First-principles data

YBiNb$_2$O$_8$ [I$\bar{4}$] | SCAN+rVV10 (remark: doubtful: it includes the strain energy of another functional's geometry) | mixing enthalpy with respect to I41/a BiNbO$_4$ and I41/a YNbO$_4$ 4.064 meV/atom